Simulation summary

Task: estimate the DFT-PBEsol result for a Ta<sub>2</sub>As<sub>3</sub>P(010) slab (Cm) (10.0-Å-thick slab).
Answer: surface energy 1.94 J m⁻²

Q: What does PET-OMAD-S (machine-learned potential) give for an Al<sub>5</sub>As<sub>4</sub>Sb(11-20) slab (R3m) (8.2-Å-thick slab)?
A: The surface energy is 0.69 J m⁻².

Q: What does DFT-r2SCAN give for a rutile germanium dioxide(110) slab (15.6-Å-thick slab)?
A: The surface energy is 1.20 J m⁻².

Task: estimate the DFT-PBE result for a TlIn(11-20) slab (R-3m) (10.4-Å-thick slab).
Answer: surface energy 0.32 J m⁻²

Q: What does DFT-PBE give for an AuCuSnBi(11-20) slab (P3m1) (8.9-Å-thick slab)?
A: The surface energy is 0.55 J m⁻².

Q: What does PET-OMAD-S+D3(BJ) (machine-learned potential) give for a CdZnSeTe(11-20) slab (P3m1) (4.3-Å-thick slab)?
A: The surface energy is 0.39 J m⁻².

Q: What does PET-OMAD-S (machine-learned potential) give for a Ti<sub>4</sub>CN(100) slab (I-4m2) (4.2-Å-thick slab)?
A: The surface energy is 1.97 J m⁻².

Q: What does DFT-PBEsol give for the (100) surface of BiTaTe4 (Pmn21) (5.8 Å film)?
A: The surface energy is 0.40 J m⁻².